First-principles data

TaIrRh (P63/mmc), (10-10) surface, 3.8 Å film by vdW-DF2 -> density of states within about 0.2 eV of the Fermi level 0.809 states/eV per atom
Sc3Te2Se2 (C2/m) by r2SCAN+rVV10 -> density of states within about 0.2 eV of the Fermi level 0.329 states/eV per atom
TaHf2Si2 (No. 127), (100) facet, 16.9 Å slab by HSE06 -> density of states within about 0.2 eV of the Fermi level 0.427 states/eV per atom
Sn2TeSe6, point defect Se_Sn⁰ in a sheet, 27-atom supercell by r2SCAN+D3(BJ) -> electron affinity 5.0 eV